First-principles data

| formula | space group | case | method | remark | log10(D_defect,c / cm² s⁻¹) at 300 °C |
|---|---|---|---|---|---|
| WSi2 | I4/mmm | interstitial Si | r2SCAN + transition-state theory with r2SCAN vibrations | this method missed its lab check on diffusion in compounds | -23.7 |